[r2SCAN meta-GGA] UN (space group R-3m): mean Bader charge on uranium atoms = 1.75 e, mean Bader charge on nitrogen atoms = -1.75 e
[r2SCAN meta-GGA] UNiC₂ (space group P4/nmm): mean Bader charge on uranium atoms = 1.86 e, mean Bader charge on nickel atoms = 0.26 e, mean Bader charge on carbon atoms = -1.06 e
[r2SCAN meta-GGA] La₃PtIn (space group P2₁/m): mean Bader charge on lanthanum atoms = 1.06 e, mean Bader charge on platinum atoms = -2.02 e, mean Bader charge on indium atoms = -1.17 e
[r2SCAN+U] Mn₂Sn(PO₄)₃ (space group R3̄c): mean Bader charge on manganese atoms = 1.79 e, mean Bader charge on tin atoms = 2.67 e, mean Bader charge on phosphorus atoms = 3.89 e, mean Bader charge on oxygen atoms = -1.49 e
[r2SCAN meta-GGA] ZrCuSiAs-type LaMnAsO: mean Bader charge on lanthanum atoms = 2.02 e, mean Bader charge on manganese atoms = 0.76 e, mean Bader charge on arsenic atoms = -1.43 e, mean Bader charge on oxygen atoms = -1.35 e
[r2SCAN meta-GGA] Co₂RhPt₃ (space group Cmmm): mean Bader charge on cobalt atoms = 0.62 e, mean Bader charge on rhodium atoms = 0.12 e, mean Bader charge on platinum atoms = -0.45 e
[r2SCAN meta-GGA] CaAu₄Si₂ (space group Cmmm): mean Bader charge on calcium atoms = 1.46 e, mean Bader charge on gold atoms = -0.64 e, mean Bader charge on silicon atoms = 0.54 e
[r2SCAN meta-GGA] Ca₂TaN₃ (space group Cmc2₁): mean Bader charge on calcium atoms = 1.47 e, mean Bader charge on tantalum atoms = 2.40 e, mean Bader charge on nitrogen atoms = -1.78 e
[r2SCAN+rVV10] Rb₂NaPaS₄ (space group P2/m): mean Bader charge on rubidium atoms = 0.80 e, mean Bader charge on sodium atoms = 0.86 e, mean Bader charge on protactinium atoms = 2.35 e, mean Bader charge on sulfur atoms = -1.20 e
[r2SCAN meta-GGA] Zr3AlB4 (space group Pmmm): mean Bader charge on zirconium atoms = 1.46 e, mean Bader charge on aluminum atoms = 0.01 e, mean Bader charge on boron atoms = -1.10 e
[r2SCAN+U] LaCoRuO₆ (space group P312): mean Bader charge on lanthanum atoms = 2.29 e, mean Bader charge on cobalt atoms = 1.58 e, mean Bader charge on ruthenium atoms = 2.22 e, mean Bader charge on oxygen atoms = -1.02 e
[r2SCAN+rVV10] RbSrTaSe₄ (space group P2₁/m): mean Bader charge on rubidium atoms = 0.83 e, mean Bader charge on strontium atoms = 1.54 e, mean Bader charge on tantalum atoms = 1.80 e, mean Bader charge on selenium atoms = -1.04 e
[r2SCAN+U] CoW₃(PO₄)₆ (space group R3): mean Bader charge on cobalt atoms = 1.57 e, mean Bader charge on tungsten atoms = 3.16 e, mean Bader charge on phosphorus atoms = 3.90 e, mean Bader charge on oxygen atoms = -1.44 e
[r2SCAN meta-GGA] La₃RuSn (space group P1̄): mean Bader charge on lanthanum atoms = 1.00 e, mean Bader charge on ruthenium atoms = -1.43 e, mean Bader charge on tin atoms = -1.56 e
[r2SCAN meta-GGA] La2Rh3Al9 (space group Cmcm): mean Bader charge on lanthanum atoms = 1.23 e, mean Bader charge on rhodium atoms = -3.72 e, mean Bader charge on aluminum atoms = 0.97 e
[r2SCAN meta-GGA] Ni₆SbSe₂ (space group I4mm): mean Bader charge on nickel atoms = 0.09 e, mean Bader charge on antimony atoms = 0.30 e, mean Bader charge on selenium atoms = -0.43 e